compound  system  method  remark  length of the new W-N bond in the product [Å]
amorphous Si₃N₄ surface with 4.3 NH₂ nm⁻² and 4.3 NH nm⁻²  reaction N-H* + WOCl4 → N-WOCl3* + HCl, simulation cell cross-section 1.16 nm²  r2SCAN+rVV10  its edge-sharing tetrahedra may be unusually reactive; one patch of a glass that a learned potential made; the slab has a lower form  1.88